Calculated properties

the Boltzmann equation for a metal (r²SCAN, scaled by Ziman's formula, with PBEsol's spin-orbit correction) run on Ti3TaC [C2/m, #12] finished: phonon-limited resistivity at 77 K from the Ziman formula (r2SCAN, including any spin-orbit correction) = 24.61 μΩ-cm
the Boltzmann equation for a metal (r²SCAN, scaled by Ziman's formula, with PBEsol's spin-orbit correction) run on Zr2Ta2C3 [C2/m] finished: phonon-limited resistivity at 77 K from the Ziman formula (r2SCAN, including any spin-orbit correction) = 2.22 μΩ-cm
the Boltzmann equation for a metal (r²SCAN, scaled by Ziman's formula, with PBEsol's spin-orbit correction) run on FeB-type HfB [Pnma] finished: phonon-limited resistivity at 77 K from the Ziman formula (r2SCAN, including any spin-orbit correction) = 2.19 μΩ-cm
the Boltzmann equation for a metal (r²SCAN, scaled by Ziman's formula, with PBEsol's spin-orbit correction) run on Sc4SbTe3 [P-3m1, #164], spin-orbit: if heavy finished: phonon-limited resistivity at 77 K from the Ziman formula (r2SCAN, including any spin-orbit correction) = 7.27 μΩ-cm
the Boltzmann equation for a metal (r²SCAN, scaled by Ziman's formula, with PBEsol's spin-orbit correction) run on Hf3Tc2In [P4/mmm, #123] finished: phonon-limited resistivity at 77 K from the Ziman formula (r2SCAN, including any spin-orbit correction) = 3.85 μΩ-cm
the Boltzmann equation for a metal (r²SCAN, scaled by Ziman's formula, with PBEsol's spin-orbit correction) run on Zr2GeTe [P6_3/mmc, #194], spin-orbit: if heavy finished: phonon-limited resistivity at 77 K from the Ziman formula (r2SCAN, including any spin-orbit correction) = 4.97 μΩ-cm
the Boltzmann equation for a metal (r²SCAN, scaled by Ziman's formula, with PBEsol's spin-orbit correction) run on RhSn [P213] finished: phonon-limited resistivity at 77 K from the Ziman formula (r2SCAN, including any spin-orbit correction) = 8.85 μΩ-cm
the Boltzmann equation for a metal (r²SCAN, scaled by Ziman's formula, with PBEsol's spin-orbit correction) run on rock-salt SnP finished: phonon-limited resistivity at 77 K from the Ziman formula (r2SCAN, including any spin-orbit correction) = 1.16 μΩ-cm